Calculated properties

c-silicon, Te at a substitutional site next to In at a substitutional site, N↑ − N↓ equivalent to 0 μB at q = +1 and 1 μB at q = 0 | DD-r²SCAN (remark: depends on the cell's size) | mass-weighted displacement ΔQ between charge states +1 and 0: 1.39 amu^½ Å | largest shift in atomic position between the relaxed +1 and 0 charge states: 0.08 Å
tetragonal SrTiO3 [I4/mcm], Au on Ti's site, net spin 0 μB at charge -1 and 1 μB at charge -2 | DD-r²SCAN (remark: one charge is never the lowest (negative U); depends on the cell's size; may include a distortion of the host itself) | mass-weighted displacement ΔQ between charge states -1 and -2: 1.96 amu^½ Å | largest shift in atomic position between the relaxed -1 and -2 charge states: 0.15 Å
HZO [Pc], N interstitial, total magnetization (μB): 0 for q = +3, 1 for q = +2, metastable minimum for q = +3 | DD-r²SCAN | mass-weighted displacement ΔQ between charge states +3 and +2: 2.81 amu^½ Å | largest shift in atomic position between the relaxed +3 and +2 charge states: 0.33 Å
wurtzite aluminum nitride, Be substituting for Al, N↑ − N↓ equivalent to 1 μB at q = 0 and 0 μB at q = -1 | HSE | mass-weighted displacement ΔQ between charge states 0 and -1: 2.08 amu^½ Å | largest shift in atomic position between the relaxed 0 and -1 charge states: 0.45 Å